First-principles data

| Crystal | Case | Method | Remark | Result |
|---|---|---|---|---|
| β-Si3N4(0001) slab capped with 6.0 NH2/nm² and 6.0 NH/nm² | etch step (*N)2(*NH)SiCl + HF(g) → (*N)2(*NH)SiF + HCl(g) (HF replacing Cl), 1.50 nm² surface cell | HSE06-D3(BJ)//r²SCAN+rVV10 with a ωB97M-V cluster correction | not checked against measurements | adsorption energy before reaction (negative if bound) -0.77 eV |
| (101) face of α-cristobalite (SiO2) bearing 4.9 single silanols (≡Si–OH) per square nanometre | reaction O-La(C5H5)2* + H2O → O-La(C5H5)(OH)* + CpH (co-reactant's ligand exchange; following O-H* + LaCp3 → O-La(C5H5)2* + CpH; the grafted La is bonded to two O and two OH of the surface), 1.63 nm² supercell | rev-vdW-DF2//r²SCAN+rVV10 | not checked against measurements | adsorption energy before reaction (negative if bound) -0.78 eV; reaction energy (from the separated reactants to the separated products) 0.17 eV; reaction energy (from the separated reactants to the adsorbed products, before desorption) -0.19 eV; desorption energy of the gaseous product 0.36 eV |
| (110) surface of silicon with every outermost atom terminated by a single hydrogen atom | etch step H2O2(g) → H2O (near the surface, with no covalent bond to it) + O (on the site's own Si and its neighbour H), with the surface's Si-H parted (the first reaction of H2O2 near the Si-Si back bond of (*Si)(*SiH)2SiH), 1.25 nm² surface cell | r²SCAN+rVV10 | not checked against measurements | adsorption energy before reaction (negative if bound) -0.22 eV; reaction energy (from the separated reactants to the product) -4.49 eV |